Compound  Space group  Case  expt.  Method  Remark  Result
AgAu3In4O8  R-3m  -  -  r²SCAN  -  volume 14.7 Å³ per atom
TaTi3Si4C8  R3m  2 GPa  -  PBEsol  -  density of states within about 0.4 eV of the Fermi level 0.177 states/eV per atom
InAl4As4Sb  I-4m2  (001) in-plane biaxial strain of +2.4%  -  GFN1-xTB (tight binding)  -  volume 23.2 Å³ per atom
NbW3Se7Te  P3m1  -  -  rVV10  -  bulk modulus 47 GPa
Sc2O  I4_1/amd  -  -  LDA  doubtful: it includes the strain energy of another functional's geometry  formation energy -2.30 eV per atom
CsK2MnS4  I-42m  -  -  HSE06  -  formation energy -0.81 eV per atom
Cu5PdNi2  I4/mmm  -  -  r²SCAN  -  bulk modulus 181 GPa
Rb2CaMgSb2  P-4m2  -  -  MS2  doubtful: it includes the strain energy of another functional's geometry  formation energy -0.71 eV per atom
Fe3GaZn2  P4/mmm  -  -  PBEsol  -  volume 12.1 Å³ per atom
1T-NbSe2  -  -  NbSe2 (P63/mmc): bulk modulus = 41 GPa  rVV10  -  bulk modulus 44 GPa
InAlBP3  Imm2  -  -  r²SCAN  -  lattice constant a 3.669 Å; lattice constant b 3.698 Å; lattice constant c 16.64 Å; density 3.611 g/cm³; mean distance to the nearest neighbour 2.246 Å
Nb4Mo3Ni2  P-3m1  -2.25% uniaxial strain along [1-100]  -  optB86b-vdW  -  calculated band gap 0.00 eV
Au3VS3Te  R3m  -  -  HSE06  doubtful  electron effective mass 1.81 electron masses
TiNb3Co7Cu  R3m  -3% strain applied along the [11-20] axis  -  r²SCAN  -  lattice constant a 4.735 Å; lattice constant c 23.20 Å; density 9.062 g/cm³; mean distance to the nearest neighbour 2.417 Å; shortest distance from Ti to its first shell of neighbours 2.630 Å; longest distance from Ti to its first shell of neighbours 2.893 Å
Sn2GeSe6  R-3  -  -  rev-vdW-DF2  doubtful: the gap is so narrow that the bands may be crossed or inverted  calculated smallest direct gap 0.383 eV
La2NiSnO6  P4/mmm  4.5 GPa  -  r²SCAN  -  magnetic moment 0.20 μB per atom